Task: estimate the r²SCAN-D4/SMD//B3LYP-D4 with 12 explicit outer waters result for the ionization of [Ru(CH3N5)(OH)(H2O)4]²⁺ in water to H⁺ and the conjugate base [Ru(CH3N5)(OH)2(H2O)3]⁺ (ligand, in any protonation state: 5-aminotetrazolate) (remark: the same calculation in ωB97M-V/SMD missed its lab check; the method's mean absolute error on like measurements is 2.6 log units).
Answer: pKa at 25 °C 1.3

Q: What does LC-ωPBE-D3(BJ)/SMD//B3LYP-D4 with no outer waters and a literature proton hydration energy give for the ionization of [Co(H2O)6]²⁺ in water to H⁺ and the conjugate base [Co(OH)(H2O)5]⁺ (remark: the same calculation in ωB97M-V/SMD missed its lab check; the method's mean absolute error on like measurements is 4.1 log units)?
A: The pKa at 25 °C is 10.7.